Calculated properties

Calculations on BiAg2AsO6 (C2, no. 5) with optPBE-vdW yield a calculated band gap of 0.00 eV.

With PET-OMAD-S (machine-learned potential), we obtain for PdSr3Ba2 (Immm, no. 71) (-1.6% isotropic strain within the (001) plane) a volume of 46.3 Å³ per atom.